{"compound": "amorphous mixed oxide of indium, gallium and zinc in the atomic proportions 2:1:2", "system": "In atom (neighbours O at 2.08, 2.26, 2.27, 2.28 and 2.31 Å; H at 1.83 Å; nearest metal Ga at 3.22 Å; 1.83 Å from the defect) at interstitial H (charge -1; as H on metal; nearest metals In at 1.8 Å, In at 2.2 Å, Ga at 2.7 Å, Zn at 2.8 Å and Ga at 2.9 Å)", "method": "r²SCAN", "remark": "such values missed their lab check, which had only other elements; a learned potential made the glass; usually not the lowest form at this charge", "¹¹⁵In quadrupolar coupling constant C_Q [MHz]": -205, "EFG asymmetry parameter η": 0.79}
{"compound": "ferroelectric orthorhombic hafnium dioxide", "system": "H in an interstitial position paired with Ti on the Hf site, -2 charge state, S = 1/2, symmetry close to C1", "method": "r2SCAN on HSE06 geometries", "remark": "the electron may be partly the host's own", "total hydrogen spin population [electrons]": 0.01, "total hafnium spin population [electrons]": 0.03, "total oxygen spin population [electrons]": 0.06, "total titanium spin population [electrons]": 0.91}
{"compound": "CH2OH adsorbed on Ir(111) precovered with 1.9 acac per nm²", "system": "1.61 nm² cell, acac: acetylacetonate", "method": "RPBE//rev-vdW-DF2", "remark": "the same calculation in rev-vdW-DF2 missed its lab check on clean surfaces; the clean surface's cell may differ in width", "change in adsorbate binding energy from the clean surface (positive = weakened, negative = strengthened) [eV]": 0.03}
{"compound": "pristine Rh(111)", "system": "ordered monolayer of the carboxylic acid C12H24O3 (R-COOH → RCOO* + ½ H2, R = 11-hydroxyundecyl), coverage 5.36 molecules nm⁻², 1 per surface cell", "method": "optB88-vdW on rev-vdW-DF2 geometries", "remark": "this kind of calculation missed its lab check; such changes were mostly too negative; noisy by about 0.05 eV", "WF shift vs. uncoated substrate [eV]": -2.04}
{"compound": "monoclinic zirconium oxide", "system": "O vacancy paired with Ta on the Zr site, charge 0, spin 1/2, on the O site with 4 Zr at a mean 2.21 Å, about C1 symmetry, nucleus: Zr with 7 O at 2.05 to 2.27 Å, 3.42 Å from the atom with the most spin", "method": "r2SCAN on HSE06 geometries", "Voronoi spin population of the atom [electrons]": 0.010}
{"compound": "hydroxylated alpha-phase Al2O3 (0001) with 15.3 × 10¹⁴ bridging OH groups per cm²", "system": "O atom (in CH3AlClO3; bonded to O and C; accepting an H bond from O) of the adsorbed product of the step O-AlMeCl* + O3 → O-AlCl(CH2-OOOH)* (earlier: AlMe2Cl monomer binds at O-H and loses Me as CH4), surface coverage 0.73 nm⁻²", "method": "PBEsol ΔSCF on r2SCAN+rVV10 geometries", "remark": "not checked against measurements; the product may have lower forms", "O 1s core-electron binding energy shift (ΔCEBE) relative to O bound to O in an isolated O3 molecule [eV]": -4.10}
{"compound": "platinum (Pt)", "space_group": "Fm-3m", "system": "Pt-site Ru at the energy barrier top for 1/6[11-2] shear on (111)", "method": "r²SCAN", "remark": "this method probably overstates the magnetism", "magnetic moment of Ru at the site nearest the fault plane [Bohr magnetons]": 1.74, "magnetic moment of Ru far from the fault [Bohr magnetons]": 1.58}
{"compound": "CH3CH2C adsorbed on Si-terminated Mo5Si3(110)", "method": "rev-vdW-DF2", "minimum adsorbate–surface C–Si distance [angstrom]": 1.99, "minimum adsorbate–surface C–Mo distance [angstrom]": 2.09, "longest C–C bond in the adsorbed species [angstrom]": 1.53, "longest carbon-hydrogen bond length in the adsorbate [angstrom]": 1.11}
{"compound": "InGaZnO4 in a low-density amorphous state at 5.24 g/cm³", "system": "O atom (neighbours Zn at 1.95 Å (which has 4 O), Zn at 1.95 Å (4 O), In at 2.14 Å (6 O), In at 2.29 Å (4 O); 3.68 Å from the defect) at an O vacancy holding one H (charge -1; as H on metal; the missing O was bonded to 2 In and 1 Zn; nearest metals In at 1.5 Å, In at 1.8 Å, Zn at 2.1 Å, Ga at 3.3 Å and Zn at 3.5 Å)", "method": "r²SCAN", "remark": "not checked against measurements; a learned potential made the glass; it may ionize in a larger cell; metals trap two of the electrons, and in HSE06 such forms are almost never as stable as charge +1; without the cell's charged background, about 0.2 eV higher per unit of positive charge; with the core hole its sign may differ", "initial-state O 1s binding energy relative to the average for oxygen in the defect-free film [eV]": 0.30, "ΔE_B(O 1s, initial state) with respect to the same site in the defect-free cell [eV]": -0.26}
{"compound": "amorphous Ga-Zn-O with Ga:Zn = 1:1", "system": "O atom (bonded to 2 Ga and 1 Zn; 1.71 Å from the defect) at interstitial H (charge -1; as a hydroxyl; nearest metals Zn at 2.4 Å, Ga at 2.5 Å, Ga at 2.6 Å, Zn at 2.7 Å and Ga at 3.0 Å)", "method": "LAK on r2SCAN geometries", "remark": "such values missed their lab check; a learned potential made the glass; metals trap two of the electrons; includes a lasting rearrangement of the glass", "¹⁷O NMR quadrupolar coupling parameter C_Q [MHz]": 3.66}
{"compound": "formation of [Au(C2H4NO2)(OH)(H2O)]⁺(aq) from [Au(C2H5NO2)(OH)(H2O)2]²⁺(aq) with release of H⁺ and H2O into solution", "system": "ligand, in any protonation state: glycinate", "method": "PBE0-D3(BJ)/SMD//B3LYP-D4 with no outer waters and a literature proton hydration energy", "remark": "the same calculation in ωB97M-V/SMD missed its lab check; the method's mean absolute error on like measurements is 4.1 log units", "−log₁₀ K_a (T = 25 °C)": -10.2}
{"compound": "germanium (100)-(2×1) surface whose dimers each carry one OH and one H, with OH always on the same side of the row", "system": "etch step (*Ge)2(*GeH)Ge(OH) + HF(g) → (*Ge)(*GeH)GeF(OH) + *GeH (HF breaking the Ge-Ge back bond), at the Ge whose 2.44 Å bond ruptures, initially bound to O at 1.80 Å and to Ge at 2.44, 2.45 and 2.52 Å, lateral cell area 1.28 nm²", "method": "transition-state theory on HSE06-D3(BJ)//r2SCAN+rVV10", "remark": "r2SCAN+rVV10 missed its lab check on barriers", "log10 of the elementary-step rate per free surface site in s⁻¹ from the gas at p = 1 Torr and T = 250 °C": -9.3, "log10 of the elementary-step rate per free surface site in s⁻¹ from the gas at p = 1 Torr and T = 600 °C": -4.6, "log10 of the rate constant in s⁻¹ for reaction from the adsorbed state at 25 °C": -19.5, "log10 of the rate constant in s⁻¹ for reaction from the adsorbed state at 250 °C": -5.6, "log10 of the rate constant in s⁻¹ for reaction from the adsorbed state at 600 °C": 1.8}
{"compound": "hydroxylated α-cristobalite SiO2(101) (single silanols, 4.9 OH/nm²)", "system": "loss peak (mostly the O-H stretch of hydrogen-bonded OH bonded to Si; the lower in wavenumber of 2 such) in the infrared difference spectrum (after less before, reacting groups only, field normal to the surface, 20 cm-1 line width) of the step Zr-O-H* + HfCl4 → Zr-O-HfCl3* + HCl (earlier: ZrCl4 binds at O-H and loses Cl as HCl, then H2O replaces the grafted group's Cl with OH, releasing HCl (three times)), simulation cell of 1.6 nm²", "method": "r2SCAN+rVV10", "remark": "such values missed their lab check in r2SCAN+rVV10; the product may have lower forms", "harmonic vibrational wavenumber ν̃ [cm^-1]": 3334}
{"compound": "barium titanium oxide (BaTiO3)", "space_group": "P4mm", "system": "tetragonal perovskite, (010)[101] shear, other stresses relaxed", "method": "HSE06 on r2SCAN geometries", "remark": "in r2SCAN the structure is unstable, or nearly so, even before it's strained; the structure may change to another form before the highest stress; on a coarse k-mesh that may miss the band edges", "E_g at the highest stress reached with r2SCAN [eV]": 3.79}
{"compound": "w-aluminum nitride", "system": "Si on the Al site paired with C on the N site, charge +1, spin 1/2, about Cs symmetry, nucleus: N with 4 Al at 1.88 to 1.91 Å, 3.02 Å from the atom with the most spin, mean of 2 alike", "method": "HSE", "p-orbital spin population in the atom's PAW sphere [electrons]": 0.035}
{"compound": "O interstitial (O_i) near the interface, o-Hf0.5Zr0.5O2(100) on a-Al2O3", "system": "depth of 4.1 Å in amorphous Al2O3 from interface 1, 3 Al neighbor(s) in charge state 0, 3 Al neighbor(s) in charge state -2", "method": "HSE", "remark": "one site in one model; the defect moves or rebonds away from this site; this method missed its lab check; includes rebonding", "configuration coordinate displacement ΔQ for the 0/-2 transition [amu^½ Å]": 14.3}
{"compound": "HfCp(NMe2)3 adsorbed on bare TiN(111), ending in Ti", "system": "coverage 0.68 per nm², intact", "method": "r2SCAN+rVV10", "remark": "partly dissociated, with a bond stretched by over 18%; may include a change of the slab's magnetic state; the slab's magnetism is unchecked; the slab's magnetism is probably much exaggerated; at best metastable, as a reacted form is lower in r2SCAN+rVV10", "largest change in hafnium-nitrogen bond length on adsorption [angstrom]": 0.150}
{"compound": "amorphous mixed oxide of indium, gallium and zinc in the atomic proportions 10:1:1", "system": "O atom (bonded to 3 In and 1 Zn; 3.48 Å from the defect) at interstitial H (charge -1; as a hydroxyl; nearest metals Ga at 2.4 Å, In at 2.6 Å, In at 2.7 Å, In at 2.7 Å and In at 3.2 Å)", "method": "HSE06 on r2SCAN geometries", "remark": "such values missed their lab check; a learned potential made the glass; metals trap two of the electrons, and in HSE06 such forms are almost never as stable as charge +1; includes a lasting rearrangement of the glass", "¹⁷O NMR quadrupolar coupling parameter C_Q [MHz]": 2.63}
{"compound": "bare (0001)-oriented β-Si3N4 surface", "system": "C atom (bonded to 3 H and C; C-C 1.53 Å; one of 3 alike) of intact adsorbed W(NtBu)2(NMe2)2, surface coverage 0.67 nm⁻²", "method": "PBEsol ΔSCF on r2SCAN+rVV10 geometries", "remark": "its lab check passed, but had no case like this; the surface is metastable, as it has a lower form; partly dissociated, with a bond stretched by over 18%", "binding energy E_b of the carbon 1s level with respect to the vacuum level of the surface without adsorbates (calibrated to one measured line) [eV]": 290.07}
{"compound": "gas-phase conversion of InCl3 to In(CH3CH2O)Cl2 via protonolysis by CH3CH2OH with release of HCl", "method": "ωB97X-D3(BJ)", "length of the newly formed In–O bond in the first product [angstrom]": 1.95, "BO_Mayer(In–O) of the new bond in product 1": 1.00, "q_In (Hirshfeld, product 1) [e]": 0.70, "r_H–Cl (new bond in product 2) [angstrom]": 1.28, "Mayer bond order of the new H-Cl bond in the second product": 0.99}
{"compound": "Si(100)-(2×1):F with F–Si–Si–F dimers", "system": "Si atom (in H8NSi3; bonded to 3 H and N; one of 2 alike) of reacted trisilylamine (split into FH8NSi3 (with F from the slab, with no bond to the surface) and H (on Si)), surface coverage 0.85 nm⁻²", "method": "r2SCAN ΔSCF on r2SCAN+rVV10 geometries", "remark": "its lab check passed, but had no case like this; other products may be lower", "binding energy E_b of the silicon 2p3/2 level with respect to the vacuum level of the surface without adsorbates (calibrated to one measured line) [eV]": 106.84, "Si 2p3/2 CLS relative to the substrate component [eV]": 1.30, "initial-state contribution to the Si 2p3/2 core-level shift relative to the substrate peak [eV]": -0.80, "core-hole screening contribution to the Si 2p3/2 BE shift relative to the substrate signal [eV]": 2.10}
{"compound": "near-interface Zn_Si in a-SiO2/a-InGaZnO4 (model 2)", "system": "within a-SiO2, 5.7 Å beyond interface 2, first shell of 4 O", "method": "HISS", "remark": "one site in one model; shallow levels aren't counted", "energetically favored charge state with the Fermi level at the top of the valence band of amorphous InGaZnO4 [e]": 0.00, "thermodynamically stable charge state for E_F at the a-InGaZnO4 CBM [e]": -2}
{"compound": "(001)Ge/GeO2 structure", "system": "O atom (bonded to 2 Ge at 1.74 to 1.75 Å with an angle of 135°; 2.6 Å from the defect's centre; 2.8 Å into the amorphous GeO2 from the interface) at an O vacancy (charge 0; 2.6 Å into the amorphous GeO2 from the interface) in a stack", "method": "HSE06 ΔSCF", "remark": "atoms' shifts narrowly missed their lab check; one small model of the interface", "O 1s binding energy shift relative to the average inside the defect-free amorphous GeO2 [eV]": -0.20}
{"compound": "molybdenum (Mo)", "space_group": "Im-3m", "system": "pair of substitutional ruthenium (replacing molybdenum) and interstitial carbon atoms, supercell of 108 sites, pair distance 3.56 Å, 2 shared host neighbours, C with 6 neighbouring Mo", "method": "PBEsol on rescaled r2SCAN geometries", "remark": "not checked against measurements", "E_bind (> 0 attractive, < 0 repulsive) [eV]": 0.054}